Q: What does r2SCAN+rVV10 give for C17H20O3 [P-1, #2]?
A: The me* (DOS) is 9.5 m0, the effective conduction band density of states (300 K) is 7.3e+20 cm^-3, the splitting between the lowest and second-lowest conduction bands is 0.02 eV, the valence-band density-of-states effective mass is 23 m0, the valence-band effective DOS at 300 K is 2.8e+21 cm^-3 and the E(VB) − E(VB−1) is 0.00 eV.

Q: What does r2SCAN give for SnAl2Ag2S6 [C2/m, #12]?
A: The me* (DOS) is 0.78 m0, the effective conduction band density of states (300 K) is 1.7e+19 cm^-3, the splitting between the lowest and second-lowest conduction bands is 1.62 eV, the mh* is 0.70 m0, the valence-band density-of-states effective mass is 1.7 m0 and the valence-band effective DOS at 300 K is 5.8e+19 cm^-3.

Q: What does r2SCAN give for xenotime-type ScPO4?
A: The me* (DOS) is 18 m0, the effective conduction band density of states (300 K) is 1.8e+21 cm^-3, the splitting between the lowest and second-lowest conduction bands is 0.00 eV, the mh* is 2.6 m0, the valence-band density-of-states effective mass is 3.7 m0 and the valence-band effective DOS at 300 K is 1.8e+20 cm^-3.

Task: estimate the r2SCAN+rVV10 result for BiTlBa [P3m1, #156].
Answer: me* (DOS) 1.3 m0, effective conduction band density of states (300 K) 3.5e+19 cm^-3, splitting between the lowest and second-lowest conduction bands 0.60 eV, mh* 0.36 m0, valence-band density-of-states effective mass 1.7 m0 and valence-band effective DOS at 300 K 5.3e+19 cm^-3

Q: What does r2SCAN+rVV10 give for KRhH2F8 [P-1]?
A: The me* (DOS) is 25 m0, the effective conduction band density of states (300 K) is 3.1e+21 cm^-3, the energy distance to the next-lowest conduction band with the same spin orientation is 0.13 eV, the mh* is 11 m0, the in-plane hole effective mass is 22 m0 and the valence-band density-of-states effective mass is 14 m0.

Task: estimate the r2SCAN+rVV10 result for ZrMnBa2Se5 [Cmc2_1, #36].
Answer: me* (DOS) 0.98 m0, effective conduction band density of states (300 K) 2.4e+19 cm^-3, energy distance to the next-lowest conduction band with the same spin orientation 0.17 eV, mh* 3.8 m0, valence-band density-of-states effective mass 4.3 m0 and valence-band effective DOS at 300 K 2.2e+20 cm^-3

Q: What does r2SCAN+rVV10 give for C16H11AgN4O3 [P-1, #2]?
A: The me* (DOS) is 6.7 m0, the effective conduction band density of states (300 K) is 4.3e+20 cm^-3, the splitting between the lowest and second-lowest conduction bands is 0.18 eV, the mh* is 45 m0, the valence-band density-of-states effective mass is 14 m0 and the valence-band effective DOS at 300 K is 1.3e+21 cm^-3.

Task: estimate the r2SCAN result for Ti2ZrO6 [Cm, #8].
Answer: me* (DOS) 3.5 m0, effective conduction band density of states (300 K) 1.7e+20 cm^-3, splitting between the lowest and second-lowest conduction bands 0.44 eV, mh* 3.9 m0, valence-band density-of-states effective mass 5.5 m0 and valence-band effective DOS at 300 K 3.3e+20 cm^-3

Q: What does r2SCAN give for Bi2LaLi3 [P-3m1, #164]?
A: The me* (DOS) is 0.96 m0, the effective conduction band density of states (300 K) is 2.4e+19 cm^-3, the splitting between the lowest and second-lowest conduction bands is 1.00 eV, the mh* is 0.35 m0, the valence-band density-of-states effective mass is 1.1 m0 and the valence-band effective DOS at 300 K is 2.7e+19 cm^-3.

Task: estimate the r2SCAN+rVV10 result for K2ErPuTe4 [P2/m].
Answer: me* (DOS) 14 m0, effective conduction band density of states (300 K) 1.3e+21 cm^-3, energy distance to the next-lowest conduction band with the same spin orientation 0.00 eV, mh* 0.72 m0, valence-band density-of-states effective mass 0.91 m0 and valence-band effective DOS at 300 K 2.2e+19 cm^-3

Task: estimate the r2SCAN result for RbCuAlP2O8 [P2_1/c, #14].
Answer: me* (DOS) 21 m0, effective conduction band density of states (300 K) 2.4e+21 cm^-3, energy distance to the next-lowest conduction band with the same spin orientation 0.00 eV, mh* 25 m0, valence-band density-of-states effective mass 21 m0 and valence-band effective DOS at 300 K 2.5e+21 cm^-3

Task: estimate the r2SCAN+rVV10 result for SrSn2Cl6·5H2O [C2/c, #15].
Answer: me* (DOS) 3.9 m0, effective conduction band density of states (300 K) 1.9e+20 cm^-3, splitting between the lowest and second-lowest conduction bands 0.06 eV, mh* 6.5 m0, valence-band density-of-states effective mass 8.1 m0 and valence-band effective DOS at 300 K 5.8e+20 cm^-3

Task: estimate the r2SCAN+rVV10 result for C18H20CuN6O10 [P-1, #2].
Answer: me* (DOS) 12 m0, effective conduction band density of states (300 K) 1.1e+21 cm^-3, energy distance to the next-lowest conduction band with the same spin orientation 0.17 eV, opposite-spin CB edge relative to the overall CB minimum 0.16 eV, mh* 22 m0 and valence-band density-of-states effective mass 6.2 m0

Q: What does r2SCAN give for GaZnBaF7 [P2_1/c, #14]?
A: The me* (DOS) is 0.53 m0, the effective conduction band density of states (300 K) is 9.6e+18 cm^-3, the splitting between the lowest and second-lowest conduction bands is 1.14 eV, the valence-band density-of-states effective mass is 24 m0, the valence-band effective DOS at 300 K is 2.9e+21 cm^-3 and the E(VB) − E(VB−1) is 0.00 eV.

Q: What does r2SCAN give for VCu3Te2S2 [Cmm2, #35]?
A: The me* (DOS) is 2.2 m0, the effective conduction band density of states (300 K) is 8.1e+19 cm^-3, the splitting between the lowest and second-lowest conduction bands is 0.09 eV, the mh* is 0.53 m0, the valence-band density-of-states effective mass is 0.55 m0 and the valence-band effective DOS at 300 K is 1e+19 cm^-3.

Q: What does r2SCAN+rVV10 give for C12H7FeNO3S3 [P2_1, #4]?
A: The me* (DOS) is 2.6 m0, the effective conduction band density of states (300 K) is 1.1e+20 cm^-3, the splitting between the lowest and second-lowest conduction bands is 0.18 eV, the mh* is 7.7 m0, the valence-band density-of-states effective mass is 5.0 m0 and the valence-band effective DOS at 300 K is 2.8e+20 cm^-3.

Task: estimate the r2SCAN+rVV10 result for NpCuBaSe3 [P2_1/m, #11].
Answer: me* (DOS) 0.30 m0, effective conduction band density of states (300 K) 4.1e+18 cm^-3, energy distance to the next-lowest conduction band with the same spin orientation 0.37 eV, opposite-spin CB edge relative to the overall CB minimum 0.33 eV, mh* 1.1 m0 and valence-band density-of-states effective mass 1.0 m0

Q: What does r2SCAN+U give for Li2MnVP4O14 [P1, #1]?
A: The me* (DOS) is 12 m0, the effective conduction band density of states (300 K) is 1.1e+21 cm^-3, the energy distance to the next-lowest conduction band with the same spin orientation is 1.14 eV, the opposite-spin CB edge relative to the overall CB minimum is 2.26 eV, the mh* is 9.8 m0 and the valence-band density-of-states effective mass is 5.4 m0.

Task: estimate the r2SCAN result for ScCdF5 [C2/c, #15].
Answer: me* (DOS) 0.65 m0, effective conduction band density of states (300 K) 1.3e+19 cm^-3, splitting between the lowest and second-lowest conduction bands 1.12 eV, mh* 1.7 m0, valence-band density-of-states effective mass 3.6 m0 and valence-band effective DOS at 300 K 1.7e+20 cm^-3

Q: What does r2SCAN+rVV10 give for FrNdCdSe3 [Cmcm]?
A: The me* (DOS) is 0.27 m0, the effective conduction band density of states (300 K) is 3.5e+18 cm^-3, the splitting between the lowest and second-lowest conduction bands is 0.28 eV, the mh* is 0.99 m0, the valence-band density-of-states effective mass is 1.4 m0 and the valence-band effective DOS at 300 K is 4.4e+19 cm^-3.

Task: estimate the r2SCAN result for Na2LiMgH5 [Cmc21].
Answer: me* (DOS) 2.6 m0, effective conduction band density of states (300 K) 1.1e+20 cm^-3, splitting between the lowest and second-lowest conduction bands 0.44 eV, mh* 1.6 m0, valence-band density-of-states effective mass 2.8 m0 and valence-band effective DOS at 300 K 1.2e+20 cm^-3

Task: estimate the r2SCAN+rVV10 result for ordered NaSr0.5Ca0.5Cl3 [R3, #146].
Answer: me* (DOS) 0.43 m0, effective conduction band density of states (300 K) 7.1e+18 cm^-3, splitting between the lowest and second-lowest conduction bands 0.97 eV, mh* 6.8 m0, valence-band density-of-states effective mass 5.8 m0 and valence-band effective DOS at 300 K 3.5e+20 cm^-3

Task: estimate the r2SCAN result for TcThRbN4 [P2_1/m, #11].
Answer: me* (DOS) 1.8 m0, effective conduction band density of states (300 K) 5.8e+19 cm^-3, splitting between the lowest and second-lowest conduction bands 0.00 eV, mh* 5.5 m0, valence-band density-of-states effective mass 12 m0 and valence-band effective DOS at 300 K 1.1e+21 cm^-3

Task: estimate the r2SCAN result for TiBa2Ge2O8 [P4bm, #100].
Answer: me* (DOS) 5.4 m0, effective conduction band density of states (300 K) 3.2e+20 cm^-3, splitting between the lowest and second-lowest conduction bands 0.00 eV, mh* 4.6 m0, valence-band density-of-states effective mass 15 m0 and valence-band effective DOS at 300 K 1.4e+21 cm^-3